Simulation summary

Crystal  Case  Theory  Remark  Interaction potential at an internuclear distance of 1 Å [eV]  Interaction potential at an internuclear distance of 1.1 Å [eV]  Interaction potential at an internuclear distance of 1.2 Å [eV]  Interaction potential at an internuclear distance of 1.3 Å [eV]  Interaction potential at an internuclear distance of 1.4 Å [eV]  Interaction potential at an internuclear distance of 1.5 Å [eV]
single gas-phase pair of neutral Mg and V atoms  ΔE = E_pair − ΣE_atom, lowest electronic state identified  scalar-relativistic ωB97M-V  not checked against measurements  65.36  42.58  28.16  19.10  13.29  9.389